* the gas-phase insertion B(CH3)3 + GeH2 → CH3B(CH3)GeH2CH3: ωB97X-D3(BJ) reaction entropy at 298 K and 1 bar -140.0 J/(mol K), zero-point contribution to the reaction enthalpy 13.5 kJ/mol
* dissociation of Ir(cyclo[C(CH2CH2)CHCHCHCH])(COD)* into Ir(COD)* and cyclo[C(CH2CH2)CHCHCHCH]* on the Ir(100) surface, cod: 1,5-cyclooctadiene: harmonic transition-state theory on r2SCAN+rVV10//rev-vdW-DF2 (remark: the same calculation in rev-vdW-DF2 missed its lab check on barriers; close to its periodic image, so may depend on the cell's size; the barrier may be far too high, as the path may not begin at the reactant's lowest pose; no saddle, as the path falls straight to the products) log10 of the backward rate constant in s⁻¹ (300 °C, per site at unit coverages) -2.5
* cubic Al1 Ir1 (Pm-3m, #221), Pd atom occupying an Al lattice site: DFT-r2SCAN Bader charge of Pd -0.24 e, magnetic moment of Pd 0 μB, relaxation volume 3.1 Å³, shortest Pd-Ir distance 2.68 Å, shortest Pd-Al distance 2.94 Å
* elementary step *SiF3N(CH3)2 → *SiF2N(CH3)2 + *F on the Ni/Si-terminated (010) facet of NiSi in the cell setting with b < a < c: harmonic transition-state theory on RPBE//rev-vdW-DF2 log10 of the backward rate constant in s⁻¹ (300 °C, per site at unit coverages) -1.4, log10 of the reaction probability per collision from the gas (300 °C) -17.2
* H atom transfer from adsorbed NiHCl to the Al-terminated NiAl(100) surface, leaving NiCl*: harmonic transition-state theory on rev-vdW-DF2 (remark: this method missed its lab check on barriers) log10 of the forward rate constant in s⁻¹ (200 °C) 7.1, log10 of the forward rate constant in s⁻¹ (300 °C) 8.2, log10 of the forward rate constant in s⁻¹ (400 °C) 9.0, log10 of the backward rate constant in s⁻¹ (300 °C, per site at unit coverages) 9.3
* C (Fd-3m), Al on C's site next to B on C's site, charge +1, spin 1/2, about Cs symmetry, nucleus: C with 4 C at 1.50 to 1.56 Å, 1.5 Å from the atom with the most spin, mean of 2 alike: r2SCAN on HSE06 geometries (remark: probably depends on the cell's size; in a test radical the isotropic part was over 25% off the all-electron value) isotropic ¹³C hyperfine coupling a -4.41 MHz, axial ¹³C hyperfine coupling b (A∥ = a + 2b) 3.04 MHz
* amorphous In-Ga oxide (In:Ga = 1:2), O atom (bonded to 4 Ga; 2.47 Å from the defect) at an O vacancy with one H 3.6 Å away (charge -1; as H on metal; the missing O was bonded to 1 In and 2 Ga; the metals nearest to the vacant site are In at 1.5 Å, Ga at 1.7 Å, In at 2.5 Å, Ga at 3.0 Å and Ga at 3.3 Å): DFT-r2SCAN (remark: such values missed their lab check; a learned potential made the glass; metals trap two of the electrons, and in HSE06 such forms are almost never as stable as charge +1) quadrupole coupling C_Q of ¹⁷O -3.47 MHz, field-gradient asymmetry η 0.46
* layered hexagonal (held flat) Zn0.67Mg0.33O with S on 2.08% of the anion sites, stress-free, one quasi-random Zn32Mg16O47S cell: r2SCAN+rVV10 (remark: not checked against measurements) lattice constant a 3.448 Å, lattice constant c 4.377 Å
* clean Ge(100)-p(2×2) buckled-dimer surface after addition of 1.6 F atoms per nm², recoil ejection of F from the surface, one trajectory with 5.173 eV imparted along the outward normal to the topmost atom, F, held to the surface by 1 F-Ge bond, 1.28 nm² surface cell at 0 K: r2SCAN molecular dynamics greatest force pulling the F back 3.19 eV/Å, rise of the F at the greatest force 0.45 Å, angle of its flight from the normal (as the F comes clear) 11 degrees, kinetic energy of its lateral motion (as the F comes clear) 0.03 eV, kinetic energy of the slab (as the F comes clear) 0.11 eV, largest displacement in the slab (as the F comes clear) 0.31 Å
* Hf1 O4 Zr1 (Pc, #7), W atom occupying a Hf lattice site neighboring the Zr vacancy, polar orthorhombic phase, Hf and Zr in alternate (001) planes, charge -1, spin 1/2, about C1 symmetry, nucleus: W with 7 O at 1.82 to 2.38 Å, part of the defect, 4.86 Å from the atom with the most spin: DD-PBE0 on HSE06 geometries (remark: transition-metal guests' couplings missed their lab check; this charge is never the stable one; the isotropic part lacks core polarization) axial ¹⁸³W hyperfine coupling b (A∥ = a + 2b) 0.03 MHz
* interfacial diffusion of C at the Cu(111)/Ti(0001) coincidence interface, 4:3 surface cells in registry, relative rotation 30°, titanium strained by -0.6% and -0.6%: RPBE (remark: the same calculation in r2SCAN missed its lab check; an idealized interface; the defect probably lies lower away from the interface) migration barrier of the interstitial C (along [-101]) 0.33 eV, migration barrier of the interstitial C (along [1-21]) 0.33 eV
* protolytic elimination of HF from SiF3OH + H2O to form SiF2(OH)2 in the gas phase: ωB97M-V//ωB97X-D3(BJ) reaction enthalpy at 298 K 33.0 kJ/mol, Gibbs energy of reaction at 100 °C and 1 bar 33.1 kJ/mol, Gibbs energy of reaction at 200 °C and 1 bar 33.0 kJ/mol, Gibbs energy of reaction at 300 °C and 1 bar 32.6 kJ/mol, Gibbs energy of reaction at 400 °C and 1 bar 32.2 kJ/mol
* the reaction SiHI2* → SiHI* + I* on Si/Ti-terminated Ti5Si3(0001): RPBE//rev-vdW-DF2 (remark: not checked against measurements; the program warned about an electronic state) reaction energy (each species adsorbed separately) -1.16 eV
* bimolecular gas-phase abstraction step CF3 + Ta(CH3)3Cl2 → CHF3 + Ta(CH2)(CH3)2Cl2: transition-state theory with Eckart tunneling on ωB97M-V//ωB97X-D3(BJ) (remark: not checked against measurements) log10 of the rate constant in cm³ molecule⁻¹ s⁻¹ (100 °C, high-pressure limit) -17.1, log10 of the rate constant in cm³ molecule⁻¹ s⁻¹ (200 °C, high-pressure limit) -16.6, log10 of the rate constant in cm³ molecule⁻¹ s⁻¹ (300 °C, high-pressure limit) -16.2, log10 of the rate constant in cm³ molecule⁻¹ s⁻¹ (400 °C, high-pressure limit) -15.8
* wurtzite GaN (P63mc), interstitial Ir, charge +2, spin 1/2, about Cs symmetry, nucleus: Ir with 3 N at 1.74 to 2.18 Å and 4 Ga at 2.33 to 2.73 Å, part of the defect and with the most spin: DD-PBE0 on HSE06 geometries (remark: transition-metal guests' couplings missed their lab check; this charge is never the stable one; the orbital term is left out, and may be large; the isotropic part lacks core polarization) axial ¹⁹³Ir hyperfine coupling b (A∥ = a + 2b) -18.1 MHz
* Si diffusion along the Σ13 (510)[001] symmetric tilt grain boundary in bcc Mo: RPBE (remark: the same calculation in r2SCAN missed its lab check) activation energy including any defect formation (along [001]) 2.31 eV
* orthorhombic Cu2 Lu1 (Imma, #74): RPBE + Boltzmann transport (remark: the same calculation in r2SCAN missed its lab check) phonon-limited resistivity at 673 K (along a) 27.6 μΩ cm, phonon-limited resistivity at 673 K (along b) 46.5 μΩ cm, phonon-limited resistivity at 673 K (along c) 54.6 μΩ cm, phonon-limited resistivity at 673 K (averaged over directions) 39.5 μΩ cm
* amorphous indium gallium zinc oxide with an atomic ratio of In:Ga:Zn = 1:1:4, O atom (of a hydroxyl; neighbours Zn at 2.03 Å (which has 5 O), Zn at 2.06 Å (4 O), In at 2.33 Å (6 O); H at 0.997 Å; 1.0 Å from the defect) at interstitial H (charge +1; as a hydroxyl; nearest metals Zn at 2.4 Å, In at 2.5 Å, Zn at 2.5 Å, In at 2.6 Å and Zn at 2.7 Å): r2SCAN with a full core hole (remark: such values missed their lab check; a learned potential made the glass; includes a lasting rearrangement of the glass) shift of the onset of the O K-edge absorption (relative to the same atom without the defect) 1.84 eV, shift of the centroid of the O K-edge absorption (relative to the same atom without the defect) 0.75 eV
* gas-phase formation of WH2Br3 and SiH3Br from WHBr4 and SiH4 via ligand exchange: ωB97X-D3(BJ) (ωB97X-V for some structures) activation entropy at 298 K and 1 bar (from separated reactants, doublet path) -152.1 J/(mol K), zero-point contribution to the activation enthalpy (from separated reactants, doublet path) 5.9 kJ/mol
* Al(CH3)3(ads) → Al(CH3)2(ads) + CH3(ads) on RhAl(110) (Al/Rh termination, Al precoverage 15.8 nm⁻²), slab area 1.01 × 10⁻¹⁴ cm² per cell: harmonic transition-state theory on rev-vdW-DF2 (remark: this method missed its lab check on clean surfaces' barriers; the surface itself rearranges) log10 of the forward rate constant in s⁻¹ (200 °C) 12.0, log10 of the forward rate constant in s⁻¹ (300 °C) 12.1, log10 of the forward rate constant in s⁻¹ (400 °C) 12.3, log10 of the backward rate constant in s⁻¹ (300 °C, per site at unit coverages) 9.9, log10 of the reaction probability per collision from the gas (300 °C) 0.0
* tetragonal O2 Ru1 (P4_2/mnm, #136), migration of the S interstitial, fastest diffusion direction, nearly isotropic, p(H2S) = p(H2) = 1 bar, assuming a dilute solution and no compound formation: PBEsol + harmonic transition-state theory on rescaled r2SCAN geometries and vibrations (remark: not checked against measurements; run without spin, though r2SCAN would give the crystal moments; a lower path may have been missed) log10 of the permeability in atoms/(m s) (100 °C) -48.4, log10 of the permeability in atoms/(m s) (400 °C) -18.2, log10 of the permeability in atoms/(m s) (800 °C) -4.0
* surface reaction CH3C(CH3)CH3(ad) → CH3C(CH2)CH3(ad) + H(ad) on the Si termination of tetragonal WSi2(112) in the presence of preadsorbed Si (14.5 atoms per nm²), slab area 1.24 × 10⁻¹⁴ cm² per cell: r2SCAN+rVV10//rev-vdW-DF2 (remark: not checked against measurements; the surface itself rearranges; the layer rearranges into a lower form than its reference; an adsorbed state may be short-lived; the search may have missed a lower arrangement of the layer) reaction energy (each species adsorbed separately) -0.54 eV
* bare tetragonal SrTiO3(001), SrO-ended, ordered monolayer of the phosphonic acid C12H27O3P (R-PO(OH)2 → RPO3H* + H*, R = dodecyl, H* on a surface anion), 2.2 × 10¹⁴ molecules/cm², 2 per cell: rev-vdW-DF2 (remark: this kind of calculation missed its lab check; protons moved, so the layer isn't quite the equation's product; includes a rearrangement of the surface) monolayer thickness (from the uncoated surface's top atom to the molecules', not counting H) 9.3 Å
* clean Si(100)-p(2×2) buckled-dimer surface after addition of 10.2 Cl atoms per nm², recoil ejection of Cl from the surface, outermost Cl atom with 1 Cl-Si bond to the surface, recoil along the outward surface normal, 1.18 nm² cell, 0 K: DFT-r2SCAN (remark: this method missed its lab check on differences between elements' cohesive energies) frozen-atom removal energy (to take neutral Cl far away with every atom frozen) 4.32 eV